Calculated properties

| crystal | symmetry | system | method | remark | result |
|---|---|---|---|---|---|
| RuCr2 | Fd-3m | neutral Cr_Ru, 24 atoms per supercell | r2SCAN | - | D(E) averaged from about 0.4 eV below to about 0.4 eV above E_F 0.914 states/eV per atom |
| GaInSb2 | C222 | Zn_In (site 2 of 2), site fraction 1/9 | r2SCAN | - | lattice constant a 3.175 Å; lattice parameter b 23.91 Å; c 7.994 Å; mean dopant–neighbour distance over the 6 closest atoms 2.910 Å; lattice volume change on a per-atom basis -1.205 % |
| AlCoV2 | I4/mmm | neutral Vac_V (next to 4 Al, 2 Co and 8 V), pure-element reservoirs, 32-atom supercell | r2SCAN | doubtful | energy of formation 2.57 eV |
| InCu2Gd(110) | Fm-3m | d_slab = 4.6 Å | N12 | doubtful: it includes the strain energy of another functional's geometry | E_surf 1.11 J/m^2 |
| Bi2HgRb2Cs2 | R-3m | Sb_Bi, 12.5% Sb doping | HSE06 | - | lattice constant a 6.479 Å; c 32.21 Å; mean shortest interatomic distance from the doping site 2.674 Å; lattice volume change on a per-atom basis -0.599 % |
| CsPO2H2 | Pnma | - | r2SCAN | - | theoretical E_g (direct) 5.846 eV |
| Sn2Al3RuSc3 | P-62m | - | SevenNet-l3i5 (machine-learned potential) | - | C44 45.27 GPa; ν_VRH 0.325; longitudinal wave speed c_L in a polycrystal 5.032 km s⁻¹; transverse acoustic velocity v_T in polycrystalline form 2.565 km s⁻¹; Debye temperature from elastic constants 318.0 K |
| Zn7Au4Ca3 | P-1 | neutral V_Au (5-fold site), pure-element reservoirs, 28-atom supercell | BEEF-vdW | doubtful: it includes the strain energy of another functional's geometry | energy of formation 1.56 eV |
| Pt5Mg2P2 | P4/mmm | - | LAK | - | D(E) averaged from about 0.4 eV below to about 0.4 eV above E_F 0.283 states/eV per atom |
| MnFeGe | Pmmn | (010) surface, 3.8 Å film | HSE12s | - | total magnetic moment per atom 2.50 Bohr magnetons per atom |
| CuAsSe2(100) | Pna21 | d_slab = 11.4 Å | PBEsol | - | E_surf 0.10 J/m^2 |
| Cu2UP2O10 | C2/m | - | TM | - | highest spin magnetic moment among all atomic sites 0.670 μB |
| Cd5S4Se(11-20) | R-3m | d_slab = 5.8 Å | r2SCAN | - | average nearest-neighbor distance 2.686 Å; film thickness t from the outermost nuclear positions 4.064 Å; minimum interatomic distance 2.631 Å |
| ZnFrI3(010) | Cmc21 | d_slab = 22.1 Å | HSE06 | - | ionization energy 6.58 eV |
| AgYCa2 | P4mm | - | MACE-MPA-0 (machine-learned potential) | - | incompressibility 27 GPa |
| Al3Ru8Ti5 | P2/m | neutral Ru_Al (site 1 of 2), pure-element reservoirs, 32-atom supercell | HSE06 | doubtful: it includes the strain energy of another functional's geometry | energy of formation 2.90 eV |
| GaCo2Cr | P4/mmm | neutral V_Cr, 32 atoms per supercell | r2SCAN | - | avg. 1NN radial relaxation around the defect (+ outward, − inward) -0.035 Å; largest displacement of a host atom 0.062 Å |
| MgCdZn3Te5 | Cm | - | PBEsol | - | lowest q = 0 optical phonon frequency ν_opt (minus sign if imaginary) 34.88 1/cm |
| Hf2VSeS5 | Cm | - | PBEsol+DMFT | - | highest long-lived on-site d-electron moment in the paramagnetic (PM) phase 1.073 μB; largest instantaneous d-shell moment m_inst 1.936 μB; quasiparticle mass enhancement 1/Z 2.079 |
| AuSrP(010) | Cmc21 | d_slab = 11.5 Å | HSE06 | - | CBM depth below vacuum 3.68 eV |
| Ni6Pt6CoFe | Cm | - | PBEsol | - | D(E) averaged from about 0.4 eV below to about 0.4 eV above E_F 1.242 states/eV per atom; spin polarization near the Fermi level -51.35 %; highest spin magnetic moment among all atomic sites 2.917 μB; mixing energy relative to CoPt3Ni3 and FePt3Ni3 in the R3m structure -4.984 meV/atom |
| Al6GaP3As4 | C2/m | Zn_Al (next to 5 As and 1 P), site fraction 1/18 | GAM | - | D(E) averaged from about 0.4 eV below to about 0.4 eV above E_F 0.382 states/eV per atom |
| Hf2ScB6 | P-31m | neutral Sc_Hf, pure-element reservoirs, 27-atom supercell | revTPSS | doubtful: it includes the strain energy of another functional's geometry | energy of formation 0.80 eV |
| Mo2SeTe3 | P2/m | sheet, 2 layers | rVV10 | - | CBM depth below vacuum 4.24 eV |